DFT results

We ran optB88-vdW//rev-vdW-DF2 on the reaction Ru(dmpd)2(g) + 4 chd(g) → Ru(s) + 4 cyclo[CH2CH2CH2CH2CHCH](g) + 7/3 C6H6(g) (chd: 1,3-cyclohexadiene, dmpd: 2,4-dimethylpentadienyl) (remark: this method missed its lab check, putting depositions too far uphill) and found that its reaction energy without zero-point or thermal corrections is -4.46 eV, its ΔG at 200 °C with each gas at 1 bar is -5.00 eV, its ΔG at 300 °C with each gas at 1 bar is -5.13 eV and its ΔG at 400 °C with each gas at 1 bar is -5.25 eV.

We ran optB88-vdW//rev-vdW-DF2 on the reaction RhH(PF3)4(g) → Rh(s) + 4 PF3(g) + 1/2 H2(g) (remark: this method missed its lab check, putting depositions too far uphill) and found that its reaction energy without zero-point or thermal corrections is 1.84 eV, its ΔG at 200 °C with each gas at 1 bar is -0.98 eV, its ΔG at 300 °C with each gas at 1 bar is -1.51 eV and its ΔG at 400 °C with each gas at 1 bar is -2.02 eV.

When the reaction MoCl4(g) + 4 HI(g) → Mo(s) + 2 I2(g) + 4 HCl(g) is calculated with r2SCAN+rVV10//rev-vdW-DF2 (remark: this method missed its lab check, putting depositions too far uphill), the reaction energy without zero-point or thermal corrections is 1.02 eV, the ΔG at 200 °C with each gas at 1 bar is 0.70 eV, the ΔG at 300 °C with each gas at 1 bar is 0.61 eV and the ΔG at 400 °C with each gas at 1 bar is 0.52 eV.

We ran rev-vdW-DF2 on the reaction Ir(C2H4)2Cp(g) + 19/2 H2(g) → Ir(s) + C2H4(g) + 7 CH4(g) (remark: this method missed its lab check, putting depositions too far uphill) and found that its reaction energy without zero-point or thermal corrections is -8.44 eV, its ΔG at 200 °C with each gas at 1 bar is -6.10 eV, its ΔG at 300 °C with each gas at 1 bar is -5.90 eV and its ΔG at 400 °C with each gas at 1 bar is -5.67 eV.